[r2SCAN] LaP2 (#9), samarium at the lanthanum position (site 2 of 4), sublattice concentration 1/8: calculated widest band gap in the vicinity of the Fermi level = 0.337 eV, calculated highest occupied to lowest unoccupied eigenvalue gap = 0.099 eV